| Compound | Case | Functional | Remark | Result |
|---|---|---|---|---|
| (101) surface of α-cristobalite SiO2 with a single-silanol density of 4.9 nm⁻² | etch step (*O)2SiF2 + SF4(g) → (*O)SiF3 + *OSF3 (SF4 breaking the Si-O back bond; once the site has reacted with 1 HF), cell area 1.63 nm² | transition-state theory on HSE06-D3(BJ)//r²SCAN+rVV10 | r2SCAN+rVV10 missed its lab check on barriers | log₁₀[r(1 Torr, 25 °C)/s⁻¹] for reaction from the gas phase (r per free site) -14.9; log₁₀[r(1 Torr, 250 °C)/s⁻¹] for reaction from the gas phase (r per free site) -8.6; log₁₀[r(1 Torr, 600 °C)/s⁻¹] for reaction from the gas phase (r per free site) -5.1; log10(k/s⁻¹) for barrier crossing from the adsorbed state at 25 °C -10.5; log10(k/s⁻¹) for barrier crossing from the adsorbed state at 250 °C -1.4; log10(k/s⁻¹) for barrier crossing from the adsorbed state at 600 °C 3.5 |
| H-covered Si(111) | reaction BCl3(g) + H* → BCl2* + HCl(g) (exchange with a surface group; the two bonds swap partners) at a surface Si atom, 1.15 nm² cell | transition-state theory on r²SCAN+rVV10 | not checked against measurements | log10 of the pseudo-first-order rate constant (s⁻¹) for reaction of a free site with the gas at 1 Torr and 400 °C -8.0; log10 of the pseudo-first-order rate constant (s⁻¹) for reaction of a free site with the gas at 1 Torr and 600 °C -5.6; log10 of the pseudo-first-order rate constant (s⁻¹) for reaction of a free site with the gas at 1 Torr and 800 °C -4.0; log10 of the pseudo-first-order rate constant (s⁻¹) for reaction of a free site with the gas at 1 Torr and 1000 °C -2.9; log10(k/s⁻¹) from the adsorbed state at 400 °C 0.9; log10(k/s⁻¹) from the adsorbed state at 600 °C 3.5 |